{"compound": "Ta3Nb4CN6", "space_group": "I4mm", "method": "DFT-PBEsol", "ΔHf [eV atom⁻¹]": -1.09}
{"compound": "TeSO4", "space_group": "Ima2", "method": "DFT-PBEsol", "ΔHf [eV atom⁻¹]": -1.15}